Calculated properties

rhombohedral barium metatitanate, +2% biaxial strain in the (0001) plane, other dimensions held
functional: revPBE
energy difference ΔE with respect to the unstrained lattice: 7.480 meV per atom
half-trace of the in-plane stress tensor (compression negative): 4.293 GPa

Be$_{3}$B$_{2}$O$_{6}$ (P4$_{2}$/mnm), -1% uniaxial strain along [100]
functional: PBEsol
energy difference ΔE with respect to the unstrained lattice: 0.462 meV per atom
uniaxial stress (+ tensile, − compressive): -1.907 GPa

Cr2Te3 (P-31c), +3% biaxial strain in the (0001) plane, other dimensions held
functional: CHGNet 0.3.0 (machine-learned potential)
energy difference ΔE with respect to the unstrained lattice: 7.589 meV per atom
half-trace of the in-plane stress tensor (compression negative): 1.374 GPa

HgZnS$_{2}$ (R3m), +3% biaxial strain in the (0001) plane, other dimensions held
functional: LDA
energy difference ΔE with respect to the unstrained lattice: 18.84 meV per atom
half-trace of the in-plane stress tensor (compression negative): 4.359 GPa

WMoSe$_{3}$Te, sheet, +1.5% uniaxial strain along a shortest lattice vector
functional: PBE
energy difference ΔE with respect to the unstrained lattice: 2.270 meV per atom
uniaxial membrane stress (negative in compression): 1.434 N/m

LiC (Immm), -1.5% biaxial strain in the (100) plane
functional: LDA
energy difference ΔE with respect to the unstrained lattice: 2.471 meV per atom
half-trace of the in-plane stress tensor (compression negative): -2.389 GPa

HfZr$_{2}$TiSi$_{4}$ (Pm), -2% biaxial strain in the (001) plane
functional: PBE
energy difference ΔE with respect to the unstrained lattice: 13.87 meV per atom
half-trace of the in-plane stress tensor (compression negative): -6.727 GPa

WMoCuAl$_{5}$ (P4/mmm), -1.6% biaxial strain in the (001) plane
functional: PBE
energy difference ΔE with respect to the unstrained lattice: 9.611 meV per atom